Calculated properties

hexagonal Pd₃Co [P6₃/mmc]; DFT (PBEsol); volume 14 Å³ per atom
monoclinic TaWO₅ [C2/c]; LAK (remark: doubtful: it includes the strain energy of another functional's geometry); formation energy from the elements -2.6 eV atom⁻¹